Calculated properties

crystal & space group & functional & shear modulus of elasticity [GPa] & Young's modulus (Y) [GPa] & Poisson coefficient & ρ [g/cm^3] & K [GPa] & elastic anisotropy index Aᵁ & measured \\
\hline
TiPdAg & No. 129 & r2SCAN & 38.1 & 104 & 0.37 & 8.93 & 129 & 5.1 & - \\
ScRuAl & No. 107 & r2SCAN & 79.3 & 199 & 0.26 & 5.85 & 134 & 0.33 & - \\
La$_{8}$SbP$_{3}$Te$_{4}$ & No. 166 & r²SCAN+rVV10 & 36.3 & 92.0 & 0.27 & 6.05 & 65.5 & 1.6 & - \\
V$_{4}$CrFe & No. 12 & r2SCAN & 88.1 & 218 & 0.24 & 6.90 & 137 & 0.30 & - \\
BaPd$_{2}$Sb & No. 59 & r²SCAN+rVV10 & 19.9 & 53.4 & 0.34 & 7.76 & 56.0 & 1.3 & - \\
PrCoGe$_{2}$ & No. 63 & r2SCAN & 52.8 & 134 & 0.27 & 7.62 & 95.5 & 0.18 & - \\
Cu$_{5}$Si & No. 189 & r2SCAN & 47.5 & 130 & 0.37 & 8.31 & 167 & 0.89 & Cu5Si (cubic, P4332): density 7.9 g/cm³ \\
Mg6Ag5Au & Cmmm & r2SCAN & 32.6 & 85.2 & 0.31 & 6.81 & 73.7 & 2.5 & - \\